Simulation summary

ωB97X-D3(BJ) run on product-side complex on the gas-phase ligand-exchange pathway from Ir(CH2CHCH2)(CO)3 + SiH2Cl2 to IrCl(CO)3 + SiH2ClCH2CHCH2, singlet spin state finished: entropy change from the isolated reactants at 298 K and 1 bar = -179.5 J/(mol K), net charge of the first reactant fragment from Hirshfeld population analysis = 0.25 e
ωB97X-D3(BJ) run on reactant complex of the gas-phase abstraction Ir(acac)(cod) + OH → Ir(cyclo[CH2CH2CHCHCH2CHCHCH])(acac) + H2O, doublet; acac: acetylacetonate, cod: 1,5-cyclooctadiene finished: entropy change from the isolated reactants at 298 K and 1 bar = -141.4 J/(mol K), length of the extra iridium-oxygen bond connecting the two reaction partners = 2.08 Å, Ir-O Mayer bond order (extra bond between the reactants) = 0.84, net charge of the first reactant fragment from Hirshfeld population analysis = 0.28 e, net spin population on the first reactant fragment = 0.79
ωB97X-D3(BJ) run on reactant complex of the gas-phase oxidative addition Ir(acac) + HCl → IrH(acac)Cl, singlet; acac: acetylacetonate finished: entropy change from the isolated reactants at 298 K and 1 bar = -132.6 J/(mol K), net charge of the first reactant fragment from Hirshfeld population analysis = -0.20 e
ωB97X-D3(BJ) run on product-side complex on the gas-phase ligand-exchange pathway from WOCl4 + AlI3 to WOCl3I + AlClI2, singlet spin state finished: entropy change from the isolated reactants at 298 K and 1 bar = -175.4 J/(mol K), length of the extra chlorine-aluminum bond connecting the two reaction partners = 2.27 Å, Cl-Al Mayer bond order (extra bond between the reactants) = 0.67, net charge of the first reactant fragment from Hirshfeld population analysis = 0.03 e
ωB97X-D3(BJ) run on intermediate in the gas-phase ligand-exchange reaction TiI4 + BH3 → TiHI3 + BH2I, spin singlet, original and newly formed bonds coexisting finished: entropy change from the isolated reactants at 298 K and 1 bar = -138.5 J/(mol K), length of the extra titanium-boron bond connecting the two reaction partners = 2.23 Å, Ti-B Mayer bond order (extra bond between the reactants) = 0.51, length of the extra titanium-hydrogen bond connecting the two reaction partners = 1.95 Å, Ti-H Mayer bond order (extra bond between the reactants) = 0.26, net charge of the first reactant fragment from Hirshfeld population analysis = 0.12 e
ωB97X-D3(BJ) run on reactant-side complex along the gas-phase abstraction path from Al(CH3)2Cl + CH3 to Al(CH3)2 + CH3Cl, spin multiplicity 2 finished: entropy change from the isolated reactants at 298 K and 1 bar = -125.5 J/(mol K), length of the extra aluminum-carbon bond connecting the two reaction partners = 2.44 Å, Al-C Mayer bond order (extra bond between the reactants) = 0.39, net charge of the first reactant fragment from Hirshfeld population analysis = -0.17 e, net spin population on the first reactant fragment = 0.20
ωB97X-D3(BJ) run on the reactant complex of the gas-phase insertion Al(CH3)2Cl + SiF2 → Al(SiF2CH3)(CH3)Cl, singlet finished: entropy change from the isolated reactants at 298 K and 1 bar = -167.8 J/(mol K), length of the extra aluminum-fluorine bond connecting the two reaction partners = 1.87 Å, Al-F Mayer bond order (extra bond between the reactants) = 0.50, length of the extra chlorine-silicon bond connecting the two reaction partners = 2.40 Å, Cl-Si Mayer bond order (extra bond between the reactants) = 0.61, net charge of the first reactant fragment from Hirshfeld population analysis = 0.03 e
ωB97X-D3(BJ) run on the reactant complex of the gas-phase protolysis Ga(CH3)3 + CH3OH → Ga(CH3O)(CH3)2 + CH4, singlet finished: entropy change from the isolated reactants at 298 K and 1 bar = -143.4 J/(mol K), net charge of the first reactant fragment from Hirshfeld population analysis = -0.22 e